Calculated properties

| compound | space group | theory | bulk modulus K [GPa] |
|---|---|---|---|
| VGaNaO4 | #82 | MACE-MPA-0 (machine-learned potential) | 43 |
| CaMg7O8 | P3m1 | GGA-PBEsol | 97 |
| Zn3S2Te | #119 | Stillinger-Weber (force field) | 90 |
| LaAuS2 | C2/m | GGA-PBEsol | 40 |
| Sr6ZrO8 | Fm-3m | PET-OMat-S+D3(BJ) (machine-learned potential) | 87 |
| RuMn2Ti2 | #166 | GGA-PBEsol | 206 |
| CuAu2Pd5 | #139 | GGA-PBEsol | 193 |
| Ni3CoTa2 | #166 | EAM (force field) | 178 |